With r2SCAN+rVV10, we obtain for the monoclinic polymorph of Hf0.5Zr0.5O2 (space group P21/c) (in-plane lattice fixed to the polar phase's (111) plane at -1% biaxial strain, most stable orientation of this phase, one Hf16Zr16O64 special quasirandom structure) (remark: the monoclinic phase is strongly distorted) a mean atomic charge of Hf from Bader analysis of 2.73 e, a mean atomic charge of Zr from Bader analysis of 2.69 e and a mean atomic charge of O from Bader analysis of -1.35 e.